Calculated properties

K2Al2SeSTe2 in C2 / PET-OMAD-S (machine-learned potential) (remark: doubtful: the cell and its end members may not have kept one structure) / energy of mixing from KAlSTe and KAlSeTe in the I212121 structure -1.825 meV/atom